gaseous SnH2(C2H4), name: (ethylene)dihydridotin by binary-encounter-Bethe (BEB) theory on G0W0 levels//ωB97X-D3(BJ) (remark: not checked against measurements) => incident electron energy at maximum ionization cross section 57 eV
gaseous HOCH2CH2OH, name: ethylene glycol by binary-encounter-Bethe (BEB) theory on G0W0 levels//ωB97X-D3(BJ) (remark: not checked against measurements) => incident electron energy at maximum ionization cross section 86 eV
gaseous SiH3(NSi2H6), name: trisilylamine (TSA) by binary-encounter-Bethe (BEB) theory on G0W0 levels//ωB97X-D3(BJ) (remark: not checked against measurements) => incident electron energy at maximum ionization cross section 64 eV
gaseous CCl, name: chloromethylidyne radical by binary-encounter-Bethe (BEB) theory on G0W0 levels//ωB97X-D3(BJ) (remark: not checked against measurements) => incident electron energy at maximum ionization cross section 72 eV
gaseous Si(OH)3(OMe), name: trihydroxy(methoxy)silane by binary-encounter-Bethe (BEB) theory on G0W0 levels//ωB97X-D3(BJ) (remark: not checked against measurements) => incident electron energy at maximum ionization cross section 88 eV
gaseous Ge(hmds), name: (bis(trimethylsilyl)amido)germanium by binary-encounter-Bethe (BEB) theory on G0W0 levels//ωB97X-D3(BJ) (remark: not checked against measurements) => incident electron energy at maximum ionization cross section 66 eV
gaseous SeH, name: selenium monohydride by binary-encounter-Bethe (BEB) theory on G0W0 levels//ωB97X-D3(BJ) (remark: not checked against measurements) => incident electron energy at maximum ionization cross section 56 eV
gaseous InMe2(hfac), name: (hexafluoroacetylacetonato)dimethylindium by binary-encounter-Bethe (BEB) theory on G0W0 levels//ωB97X-D3(BJ) (remark: not checked against measurements) => incident electron energy at maximum ionization cross section 96 eV
gaseous InH2Me, name: dihydrido(methyl)indium by binary-encounter-Bethe (BEB) theory on G0W0 levels//ωB97X-D3(BJ) (remark: not checked against measurements) => incident electron energy at maximum ionization cross section 71 eV
gaseous tBuCOOH, name: pivalic acid by binary-encounter-Bethe (BEB) theory on G0W0 levels//ωB97X-D3(BJ) (remark: not checked against measurements) => incident electron energy at maximum ionization cross section 81 eV
gaseous AlCpCl, name: chloro(cyclopentadienyl)aluminium by binary-encounter-Bethe (BEB) theory on G0W0 levels//ωB97X-D3(BJ) (remark: not checked against measurements) => incident electron energy at maximum ionization cross section 66 eV
gaseous GeHMe, name: hydrido(methyl)germanium by binary-encounter-Bethe (BEB) theory on G0W0 levels//ωB97X-D3(BJ) (remark: not checked against measurements) => incident electron energy at maximum ionization cross section 58 eV
gaseous GeH2(NH2)2, name: diaminogermane by binary-encounter-Bethe (BEB) theory on G0W0 levels//ωB97X-D3(BJ) (remark: not checked against measurements) => incident electron energy at maximum ionization cross section 70 eV
gaseous InMe2(vinyl), name: dimethyl(vinyl)indium by binary-encounter-Bethe (BEB) theory on G0W0 levels//ωB97X-D3(BJ) (remark: not checked against measurements) => incident electron energy at maximum ionization cross section 72 eV
gaseous SnS, name: tin monosulfide by binary-encounter-Bethe (BEB) theory on G0W0 levels//ωB97X-D3(BJ) (remark: not checked against measurements) => incident electron energy at maximum ionization cross section 50 eV
gaseous ZnH(OtBu), name: (tert-butoxo)hydridozinc by binary-encounter-Bethe (BEB) theory on G0W0 levels//ωB97X-D3(BJ) (remark: not checked against measurements) => incident electron energy at maximum ionization cross section 82 eV